compound & space group & system & functional & remark & result \\
\hline
polar orthorhombic (Pca21) ZrO2 with Gd on 6.25% of the cation sites and compensating vacancies on 1.56% of the O sites & - & clamped to the polar phase's (001) plane at -3% biaxial strain, in its own lowest orientation, one quasi-random Zr30Gd2O63 cell & r2SCAN+rVV10 & - & mean Gd charge state from Bader partitioning, positive for electron loss 2.20 e; mean Zr charge state from Bader partitioning, positive for electron loss 2.68 e; mean O charge state from Bader partitioning, positive for electron loss -1.35 e \\
amorphous multicomponent oxide with In, Ga and Zn cations in a mole ratio of 4:1:1 & - & Ga atom (bonded to 5 O; 3.08 Å from the defect) at interstitial H (charge +1; as a hydroxyl; nearest metals Ga at 2.4 Å, In at 2.7 Å, In at 2.7 Å, Ga at 2.9 Å and Ga at 3.1 Å) & HSE06 on r2SCAN geometries & such values missed their lab check; a learned potential made the glass & ⁷¹Ga quadrupole coupling constant (C_Q) 6.6 MHz \\
CH3CH2CHC/TiSi(210) adsorption system (Si-terminated surface, crystal axes chosen so that b < c < a) & - & - & rev-vdW-DF2 & this method missed its lab check & ΔE_form (ref. CH4(g) and H2(g)) 3.24 eV \\
polar orthorhombic (Pca21) ZrO2 with Lu on 6.25% of the cation sites and compensating vacancies on 1.56% of the O sites & - & (001) film at +2% biaxial strain, one quasi-random Zr30Lu2O63 cell & GGA-PBEsol & not checked against measurements & a 5.366 Å; unit-cell dimension along the b axis 5.162 Å; unit-cell edge c 5.032 Å \\
free-standing (001) slab of polar orthorhombic (Pca21) ZrO2 with 6 cation layers & - & polar axis c, with 1 × (Cl⁻ added on the positive face and H⁺ added on the negative face) per 27 Å² cell & r2SCAN+rVV10 & not checked against measurements & surface energy per unit area (mean of both faces, relative to the crystal and free HCl at 0 K) 1.3 J/m^2; relative energy (references: bulk monoclinic P21/c and free HCl, 0 K) 391.9 meV per cation; relative energy of the parent bulk polymorph, referenced to bulk monoclinic P21/c 34.8 meV per cation \\
the reaction CH3CH* → CH2CH* + H* on Si-terminated CoSi2(111) & - & - & rev-vdW-DF2 & not checked against measurements & ΔE_rxn (species adsorbed separately) 0.00 eV \\
amorphous multicomponent oxide with In, Ga and Zn cations in a mole ratio of 2:1:3 & - & O atom (bonded to 2 In and 1 Ga; 3.87 Å from the defect) at interstitial H (charge +1; as a hydroxyl; nearest metals Zn at 2.3 Å, Zn at 2.3 Å, Zn at 2.7 Å, Zn at 2.7 Å and Ga at 2.8 Å) & r²SCAN & such values missed their lab check; a learned potential made the glass & C_Q(¹⁷O) 5.49 MHz; quadrupole asymmetry parameter η 0.17 \\
amorphous multicomponent oxide with In, Ga and Zn cations in a mole ratio of 10:1:1 & - & In atom (bonded to 5 O; 2.92 Å from the defect) at an O vacancy holding one H (charge +1; as H on metal; the missing O was bonded to 3 In; nearest metals In at 2.1 Å, In at 2.3 Å, In at 2.4 Å, In at 2.9 Å and Zn at 3.2 Å) & r²SCAN & not checked against measurements; a learned potential made the glass; without the cell's charged background, about 0.2 eV higher per unit of positive charge; with the core hole its sign may differ & In 1s binding energy shift in the initial-state approximation, relative to the In mean in the pristine film 0.24 eV; In 1s binding energy shift in the initial-state approximation, relative to the same atom without the defect 0.08 eV \\
elementary step Mo(OH)N* + H* → MoN* + H2O* on β-Mo2N(001) with mixed Mo/N termination & - & - & optB88-vdW//rev-vdW-DF2 & this method puts whole depositions too far uphill & ΔE_rxn (species adsorbed separately) 1.56 eV \\
Ta_Si substitution in the TaN(001)/amorphous SiO2/TaN(001) sandwich containing 4.0 extra O per nm² & - & 2.2 Å from the electrode's outer plane at interface 1, at a site bonded to 4 O, 8.0×10¹³ per cm² & LAK & one site in one model; the defect moves or rebonds away from this site; includes another atom's leaving its site; another form of the defect shifts it differently; only its sign was checked against measurements & ΔΦB,n (> 0 when the effective work function increases) -0.06 eV \\
BAs & F-43m & Frank partial of interstitial type, Burgers vector 1/3⟨111⟩, line along ⟨110⟩, fault plane (111), lowest core structure found, dipole array with cores 17 Å apart & r²SCAN & not checked against measurements & (ΔV/V_bulk)_min of the atomic Voronoi cells at the B core -23.4 %; max. ΔV/V_bulk of the atomic Voronoi cells at the B core 19.1 % \\
the aqueous cleavage of the Si-N bond of SiH(NH2)2-NHSiH3 (a cluster model of hydrogen-rich nitride or polysilazane) by HF with H3O⁺ & - & 3 further explicit waters, etchant at 1 mol/L, its parts already together, associative path & PBE0-D3(BJ)/SMD//B3LYP-D4 & this method missed its lab check; probably overstates the barrier, as another protonated group would leave first; ωB97M-V's Si-N barriers are far below those from measured etch rates & Gibbs free energy barrier at 25 °C (largest rise from the reactants or any preceding minimum) 22.6 kJ/mol; base-10 logarithm of the per-bond Eyring rate in s⁻¹ at 25 °C and a pre-associated etchant concentration of 1 mol L⁻¹ 8.8 \\
Nb on Mo's site beside a vacancy of Se in free-standing monolayer 2H-MoSe2 & - & - & rev-vdW-DF2 & a lower bound, as the guest's own compounds aren't counted; not checked against measurements & E_f (q = 0, Mo-rich, μ_Nb = μ(bcc Nb)) 1.31 eV; E_f (q = 0, Se-rich, μ_Nb = μ(bcc Nb)) 0.38 eV \\
non-crystalline Ga-Zn oxide of metal composition Ga:Zn = 1:5 & - & Ga atom (with a share of the trapped electrons; neighbours O at 1.90, 1.93 and 1.97 Å; nearest metal Zn at 2.41 Å; 2.93 Å from the defect) at an O vacancy holding one H (charge -1; as H on metal; the missing O was bonded to 1 Ga and 2 Zn; nearest metals Zn at 1.8 Å, Zn at 2.1 Å, Zn at 2.7 Å, Zn at 2.7 Å and Ga at 2.9 Å) & r²SCAN & a learned potential made the glass; metals trap two of the electrons, and in HSE06 such forms are almost never as stable as charge +1 & increase in s-electron count within the atomic sphere relative to the same atom without the defect 0.13 \\
amorphous In-Zn oxide (In:Zn = 5:1) & - & O atom (bonded to 3 In and 1 Zn; 2.57 Å from the defect) at an O vacancy holding two H (charge +2; as one H on metal and a hydroxyl; the missing O was bonded to 4 In and 1 Zn; nearest metals Zn at 2.0 Å, In at 2.3 Å, In at 2.6 Å, In at 2.7 Å and In at 2.8 Å) & r²SCAN & such values missed their lab check; a learned potential made the glass & C_Q(¹⁷O) 2.52 MHz; quadrupole asymmetry parameter η 0.72 \\
amorphous multicomponent oxide with In, Ga and Zn cations in a mole ratio of 2:3:1 & - & In atom (bonded to 6 O; 2.77 Å from the defect) at interstitial H (charge -1; as a hydroxyl; nearest metals Ga at 2.3 Å, Ga at 2.4 Å, Ga at 2.5 Å, In at 2.5 Å and In at 2.8 Å) & HSE06 on r2SCAN geometries & such values missed their lab check, which had only other elements; a learned potential made the glass; it may ionize in a larger cell; metals trap two of the electrons, and in HSE06 such forms are almost never as stable as charge +1 & indium-115 quadrupolar coupling C_Q -99 MHz \\
unimolecular decomposition of the isolated NiCl2(OH2) cation to NiCl2 + H2O⁺ & - & - & ωB97M-V//ωB97X-D3(BJ) & not checked against measurements; spin-contaminated & ΔE_diss(0 K) 3.09 eV \\
substitutional Li on the Ru site in amorphous Ru50Ta50 & - & mean over sites & PBEsol on r2SCAN geometries & the same calculation in r2SCAN missed its lab check; a learned potential made the glass; only 1 site gave a value; sites were chosen for an easy hop of the host's atom & vacancy-assisted diffusion activation energy measured from the Ru self-diffusion value (difference of migration barriers, less the binding to the vacancy) -0.51 eV \\
reaction of [Cr(H2O)6]³⁺ with NH3 in water to yield [Cr(NH3)(H2O)5]³⁺ and H2O & - & - & PBE0-D3(BJ)/SMD//B3LYP-D4 with no outer waters & the same calculation in ωB97M-V/SMD missed its lab check; the method's mean absolute error on like measurements is 8.8 log units & lg K for complex formation at 25 °C 8.9 \\
substrate-free Hf0.5Zr0.5O2 film 4 cation layers thick, cut parallel to the (100) plane of the monoclinic P21/c crystal & - & Hf and Zr in alternate planes, bare & r2SCAN+rVV10 & not checked against measurements & average net cation charge from Bader analysis in cation layer 1 from the surface, mean of both surfaces 2.57 e; average net cation charge from Bader analysis in cation layer 2 from the surface, mean of both surfaces 2.65 e \\
bixbyite In2O3 & - & point defect Ni_In, in its lowest form at each charge & HSE & not checked against measurements & (-1/0) charge transition level above the VBM 1.46 eV; pressure coefficient of the (0/-1) transition level relative to the valence band maximum 31 meV/GPa; pressure coefficient of the (0/-1) transition level relative to the conduction band, as depth below the CBM 6 meV/GPa \\
polar orthorhombic (Pca21) Hf0.5Zr0.5O2 & - & (101) film at -2% biaxial strain, one quasi-random Hf16Zr16O64 cell, single domain, axis 1 the long one and 3 along the polarization as counted from fluorite & r²SCAN & not checked against measurements & stiffness tensor element c44 98 GPa; stiffness tensor element c55 97 GPa; stiffness tensor element c66 142 GPa \\
OH-terminated amorphous HfO2 (6.7 OH nm⁻²) & - & tetrakis(dimethylamido)hafnium adsorbed on a full inhibitor layer of hexafluoroacetylacetone (enol) (bound by Hhfac + OH* → C5HO2F6* + H2O; 2.5 per nm²), 1.19 nm² cell & optB88-vdW//r2SCAN+rVV10 & not checked against measurements; one patch of a glass that a learned potential made & non-dissociative adsorption energy (negative if bound) -0.91 eV \\
cyclo[C(CH2)CHCHCHCH] adsorbed on Sc/Si-terminated ScSi(010) (axes c < a < b) & - & - & detailed balance with unit sticking on rev-vdW-DF2 & this method missed its lab check on binding energies & lg(k_des/s⁻¹) at T = 200 °C -15.3; lg(k_des/s⁻¹) at T = 300 °C -9.6; lg(k_des/s⁻¹) at T = 400 °C -5.6 \\